DFT results

compound & symmetry & case & functional & result \\
\hline
BBaLiO$_7$Si$_2$ & C2, No. 5 & - & HSE06 & theoretical bandgap energy 7.41 eV \\
Nb$_2$OTe$_2$ & I4/mmm, No. 139 & - & r2SCAN+rVV10 & atomic volume 23.5 A^3/atom \\
ThCr2Si2-type BaPd2As2 & I4/mmm & - & BEEF-vdW & atomic volume 22.0 A^3/atom \\
Co4U2O9 & P3c1 & - & r2SCAN+U & volumetric mass density 7.78 g cm⁻³; ΔE vs. competing phases 43 meV atom⁻¹ \\
BaGeOS$_2$ & P2$_1$2$_1$2$_1$, No. 19 & - & GGA-PBE & ΔH$_f$ -1.55 eV atom⁻¹ \\
CaNi3Cu2 & P6/mmm & - & r²SCAN & volumetric mass density 6.90 g cm⁻³; ΔE vs. competing phases 11 meV atom⁻¹; crystal binding energy relative to isolated atoms 4.06 eV atom⁻¹; total DOS at the Fermi energy 0.71 per eV per atom \\
BiHgO2I & Pnma & - & r2SCAN+rVV10 & atomic volume 24.6 A^3/atom \\
orthorhombic NiYb$_{2}$BaO$_{5}$ & #71 & - & r2SCAN+U & degree of spin polarisation of a current flowing in the best direction 0.0 %; maximum altermagnetic spin splitting 0.00 eV; mean altermagnetic spin-splitting energy ⟨ΔE⟩ 0.000 eV \\
Co$_2$O$_3$ & P$\bar{1}$, No. 2 & - & r2SCAN+U & net magnetic moment μ 0.80 μB per atom \\
half-Heusler LiCdP & F-43m & - & r2SCAN+rVV10 & atomic volume 18.6 A^3/atom \\
F$_5$H$_3$K$_2$ & C2, No. 5 & - & r²SCAN & theoretical bandgap energy 7.46 eV \\
PdI2Br & Cc & - & HSE06 & theoretical bandgap energy 0.80 eV \\
AlCa$_2$Rh$_3$ & P6$_3$/mmc, No. 194 & NSP calculation & r²SCAN & volumetric mass density 6.49 g cm⁻³; crystal binding energy relative to isolated atoms 4.64 eV atom⁻¹; total DOS at the Fermi energy 0.51 per eV per atom \\
O$_7$SSi$_2$ & C2, No. 5 & - & HSE06 & theoretical lowest direct bandgap 7.56 eV; volumetric mass density 2.22 g cm⁻³; ΔE vs. competing phases -22 meV atom⁻¹ \\
CmBO$_3$ & P2$_1$2$_1$2$_1$, No. 19 & - & r2SCAN+rVV10 & largest atom-resolved magnetic moment 6.35 Bohr magnetons; saturation magnetization 0.00 T; FM stabilisation energy against the most favourable competing order -13.3 meV per magnetic atom \\
AsYYb & I4/mmm, No. 139 & - & r2SCAN+rVV10 & ΔH$_f$ -1.14 eV atom⁻¹ \\